DFT results

[ωB97M-V//ωB97X-D3(BJ)] gaseous ZrCl2(OMe), name: dichloro(methoxo)zirconium: Zr 4d contribution to the hole orbital after ionisation without geometry relaxation = 68 %, Zr 5s contribution to the hole orbital after ionisation without geometry relaxation = 27 %, weight of the vertical-ionisation hole orbital outside the span of the occupied free-atom shells = 4 %, root-mean-square radius of the orbital emptied on vertical ionisation = 1.6 Å
[ωB97M-V//ωB97X-D3(BJ)] gaseous ZrCpF2, name: (cyclopentadienyl)difluorozirconium: Zr 4d contribution to the hole orbital after ionisation without geometry relaxation = 71 %, Zr 5s contribution to the hole orbital after ionisation without geometry relaxation = 20 %, root-mean-square radius of the orbital emptied on vertical ionisation = 1.6 Å